Calculated properties

## Rh in place of one Si atom 4.5 Å below the Si-terminated hexagonal MoSi2(10-11) surface
rev-vdW-DF2 results
height of Rh relative to the top atomic plane of the clean surface: -4.53 Å
shift of Rh from its lattice site: 0.04 Å
shortest Rh–Si distance: 2.47 Å
shortest Rh–Mo distance: 2.67 Å
q_Bader(Rh): -0.82 e
maximum host-atom displacement: 0.16 Å

## ligand redistribution InH2F(g) + BH3(g) → InH3(g) + BH2F(g)
ωB97X-D3(BJ) results
interatomic distance R(In-H) of the newly created bond in the first product: 1.72 Å
Mayer bond order (MBO) of the newly formed In–H bond in the first product: 0.96
Hirshfeld stockholder charge on the first product's indium atom: 0.45 e
d(B–F) of the new bond in the second product: 1.32 Å
Mayer bond order (MBO) of the newly formed B–F bond in the second product: 1.21
Hirshfeld charge at the B center of the second product: 0.26 e

## Mg+Ta co-substituted rocksalt GaN (cation-site fractions: 4.17% Mg, 2.08% Ta), 0 GPa, Ga45Mg2TaN48 quasirandom supercell, single configuration
r2SCAN+rVV10 results
mean net Bader charge of Ga: 1.76 e
mean net Bader charge of Ta: 2.69 e
mean net Bader charge of Mg: 1.72 e
mean net Bader charge of N: -1.78 e

## gas-phase abstraction Cu(hfac)(cod) + OH → Cu(cyclo[CH2CH2CHCHCH2CHCHCH])(hfac) + H2O, cod: 1,5-cyclooctadiene, hfac: hexafluoroacetylacetonate
ωB97M-V//ωB97X-D3(BJ) results
remark: this method missed its lab check on activation energies
H(TS) − H(separated reactants) at 298 K on the doublet (S = 1/2) surface: -54.9 kJ mol⁻¹

## zinc-blende AlP (space group F-43m), Rh on Al's site
HSE06 hybrid DFT results
closest rhodium–phosphorus distance, charge state +2: 2.28 Å
Rh off-site displacement, q = +2: 0.06 Å
closest rhodium–phosphorus distance, charge state 0: 2.29 Å
Rh off-site displacement, q = 0: 0.25 Å

## 4H-SiC (space group P63mc), Fe on Si's site, on the hexagonal site of Si, net spin 4 μB at charge 0 and 5 μB at charge -1
HSE06 hybrid DFT results
remark: such barriers missed their lab check, and real ones can be far lower
Marcus activation energy for hole capture by the defect in charge state -1: 0.31 eV

## H3PO4-mediated splitting of the Ti–O bond in the Ti(OH)3-OSi(OH)3 cluster model of titanium silicate in aqueous media, 3 added explicit waters, c(etchant) = 1 mol/L, via initial addition of the new group to the metal
r2SCAN-D4/SMD//B3LYP-D4 results
remark: this method missed its lab check; the change with temperature is unreliable; the metal has fewer neighbors than in many solids, so may react far more easily than its film; the metal may hold too few waters; ωB97M-V's barriers on metals are below measured ones; forms with a further bridge, which can be much lower, were left out
log10(k_Eyring/s⁻¹) per bond at 80 °C with 1 mol/L etchant: 6.3
log10(k_Eyring/s⁻¹) per bond at 160 °C with 1 mol/L etchant: 7.6

## a regular Si-O bond near the interface of monoclinic HfO2(001) on amorphous SiO2, 0.6 Å into the amorphous SiO2 from interface 1, total charge 0, reaction: Si-O + a free H atom → Si• + H-O
r2SCAN + harmonic transition-state theory results
remark: one path at one site in one model; the bonds that change differ from those named; only H's modes are counted, with one too many at the saddle; no tunnelling; not checked against measurements
forward-rate isotope ratio, H over D, at T = 125 °C: 0.8
forward-rate isotope ratio, H over D, at T = 400 °C: 0.9
H/D KIE for the reverse step at 125 °C: 4.9
H/D KIE for the reverse step at 400 °C: 2.1

## V2N (space group P-31m), vacancy-mediated migration of bismuth, replacing vanadium, with a vanadium-site vacancy as its partner
PBEsol on r2SCAN geometries results
remark: the same calculation in r2SCAN missed its lab check
extrinsic diffusion activation energy (fixed vacancy concentration): 0.66 eV

## a-InGaZnO (In:Ga:Zn = 1:3:6), Ga atom (with a share of the trapped electrons; neighbours O at 1.89, 1.93 and 1.94 Å; nearest metal Zn at 2.36 Å; 2.61 Å from the defect) at interstitial H (charge -1; as a hydroxyl; nearest metals Zn at 2.4 Å, Ga at 2.4 Å, Ga at 2.6 Å, Ga at 2.8 Å and Zn at 3.1 Å)
r2SCAN meta-GGA results
remark: not checked against measurements; a learned potential made the glass; metals trap two of the electrons, and in HSE06 such forms are almost never as stable as charge +1; without the cell's charged background, about 0.2 eV higher per unit of positive charge; with the core hole its sign may differ
initial-state Ga 1s core-level binding energy shift relative to the Ga average in the defect-free film: -0.11 eV
initial-state chemical shift of the Ga 1s XPS binding energy from the same atom's defect-free value: -0.62 eV

## reaction Pt(CH2CHCH2)2* → Pt(CH2CHCH2)(CH2CHCH)* + H* on Si-terminated PtSi(011) (axes b < a < c) precovered with 3.8 CH2CHCH2 per nm², supercell area of 1.58 nm²
harmonic transition-state theory on rev-vdW-DF2 results
remark: this method missed its lab check on clean surfaces' barriers; the layer rearranges into a higher form than its reference, and a lower one may exist; may be too fast, as any rise to the separated fragments isn't counted
log10 kf(200 °C) in s⁻¹: -3.5
log10 kf(300 °C) in s⁻¹: -0.6
log10 kf(400 °C) in s⁻¹: 1.5

## RuSi (space group Pm-3m), Ir migration by the vacancy mechanism, on Ru's site, paired with a vacancy of Ru
RPBE on r2SCAN geometries results
remark: not checked against measurements
binding energy of the solute–vacancy pair (positive values mean binding): 0.22 eV

## InSe monolayer, free-standing, with one top-side Se point vacancy and one Cs atom
rev-vdW-DF2 on r2SCAN+rVV10 geometries results
remark: not checked against measurements; may not be converged
out-of-plane diffusion barrier across the sheet from the top side, from the landing site: 2.99 eV
penetration barrier from below, relative to the landing site: 3.15 eV

## amorphous In-Zn-O with In:Zn = 5:1, O atom (neighbours Zn at 2.07 Å (which has 5 O), In at 2.08 Å (5 O), In at 2.10 Å (6 O), In at 2.20 Å (6 O)), quenched sample no. 1, free of defects, convolved with a 1 eV broadening function, energies calibrated on the observed peak of ZnO
r2SCAN with a full core hole results
remark: not checked against measurements; a learned potential made the glass
O K-edge XANES peak height (absolute cross section, peak 1 of 2): 0.91 Mb
peak absorption cross section at the oxygen K edge (2nd peak out of 2): 0.73 Mb

## clean GaN(10-10) surface, ordered monolayer of the phosphonic acid C11H25O3P (R-PO(OH)2 → RPO3H* + H*, R = undecyl, H* on a surface anion), surface density 4.06 molecules per nm², 2 in each cell
BEEF-vdW on rev-vdW-DF2 geometries results
remark: this kind of calculation missed its lab check; such changes were mostly too negative; protons moved, so the layer isn't quite the equation's product
change in work function after coating, taken as the vacuum-level step with band bending neglected: 0.67 eV

## the aqueous oxidation of the Si-H bond of SiH(SiH3)2-H (a cluster model of silicon) by H2O2, 4 further explicit waters, etchant at 1 mol/L, multistep oxidation
PBE0-D3(BJ)/SMD//B3LYP-D4 results
remark: this method missed its lab check
free energy of the pre-reaction complex with respect to the isolated reactants at 25 °C: 26.2 kJ mol⁻¹
ΔG(INT) vs. separated reactants (adduct, 25 °C): 104.6 kJ mol⁻¹
Gibbs free energy of TS2 (H–O bond formation, Si–H and O–O bond cleavage) relative to the separated reactants at 25 °C: 129.6 kJ mol⁻¹
G_rel of the product complex (25 °C, reference: infinitely separated reactants): -383.2 kJ mol⁻¹

## the aqueous cleavage of the Sc-O bond of Sc(OH)2(H2O)-OSc(OH)2(H2O) (a cluster model of Sc2O3) by HF2⁻, 3 further explicit waters, etchant at 1 mol/L, a path on which the metal first binds the new group
ωB97M-V/SMD//B3LYP-D4 results
remark: this method missed its lab check; includes the metal's uptake of water; the metal may hold too few waters; forms with a further bridge, which can be much lower, were left out
free energy of the pre-reaction complex with respect to the isolated reactants at 25 °C: -80.6 kJ mol⁻¹
Gibbs free energy change at 25 °C from the separated reactants to transition state 1 (Sc-F bond-forming step): -53.4 kJ mol⁻¹
ΔG(separated reactants → transition state 2) for forming the Sc–F bond at 25 °C: -86.3 kJ mol⁻¹
relative Gibbs energy of TS3 (Sc-O scission, 25 °C, separated reactants = 0): -95.6 kJ mol⁻¹

## bare Nb(110), ordered monolayer of the phosphonic acid C12H27O3P (R-PO(OH)2 → RPO3H* + ½ H2, R = dodecyl), 5.21 molecules per nm², 2 per cell
rev-vdW-DF2 results
remark: this kind of calculation missed its lab check; such tilts were far too large
average cant angle of the tails, measured from the surface normal: 25.5 °

## protonolysis reaction SiCl(CH3)3(g) + CH3CH2OH(g) → Si(CH3)3(OCH2CH3)(g) + HCl(g)
transition-state theory with Eckart tunneling on PW6B95-D3(BJ)//ωB97X-D3(BJ) results
remark: the same calculation in ωB97M-V missed its lab check on rates
log10 k at 100 °C (high-pressure limit, k in cm³ molecule⁻¹ s⁻¹): -28.2
log10 k at 200 °C (high-pressure limit, k in cm³ molecule⁻¹ s⁻¹): -25.5
log10 k at 300 °C (high-pressure limit, k in cm³ molecule⁻¹ s⁻¹): -23.7
log10 k at 400 °C (high-pressure limit, k in cm³ molecule⁻¹ s⁻¹): -22.4

## amorphous In-Ga-O with In:Ga = 1:1, O atom (neighbours Ga at 2.00 Å (which has 6 O), Ga at 2.01 Å (5 O), In at 2.09 Å (4 O), In at 2.36 Å (6 O)), quenched sample no. 6, free of defects, convolved with a 1 eV broadening function, energies calibrated on the observed peak of ZnO
LAK with a full core hole on r2SCAN geometries results
remark: not checked against measurements; a learned potential made the glass
O K-edge XANES peak height (absolute cross section, peak 1 of 3): 0.98 Mb
peak absorption cross section at the oxygen K edge (2nd peak out of 3): 0.95 Mb
O K-edge XAS peak height (absolute cross section, 3rd of 3 peaks): 0.48 Mb

## Al3Sc (space group Pm-3m), freestanding [111]-oriented nanowire, 2.15 nm in diameter,, 151 atoms/cell, cell formula Al113Sc38
r2SCAN meta-GGA results
average bond length change upon relaxation from the ideal cut: -0.2 %
maximum wire width measured from nucleus to nucleus: 20.7 Å

## AuAl2 (space group Fm-3m), Ta migration by the vacancy mechanism, on Al's site, paired with a vacancy of Al
r2SCAN meta-GGA results
remark: this method missed its lab check
extrinsic diffusion activation energy (fixed vacancy concentration): 1.26 eV

## baddeleyite (ZrO2), copper-on-zirconium substitution (Cu(Zr)), total magnetic moment 0 μB for q = -1 and 1 μB for q = -2
HISS results
remark: the spin is unsure; this method missed its lab check
trap level Et − Ev (−/2−): 1.67 eV
trap depth Ec − Et (−/2−): 4.47 eV

## near-interfacial B_Si defect with H incorporated in Si4O5N2-on-Si(001), in the silicon, 1.1 Å away from interface 1
r2SCAN meta-GGA results
remark: one site in one model; not checked against measurements
hydrogen binding energy at εF = ε_VBM(Si), taking interstitial H at a depth of 5.5 Å in Si as the reference (positive when binding is favourable): 1.54 eV
BE vs. interstitial H at depth 5.5 Å in Si (EF at Si midgap, positive = bound): 2.29 eV
binding energy Eb vs. H_i located 5.5 Å into the Si (EF at the Si CBM, positive = bound): 1.98 eV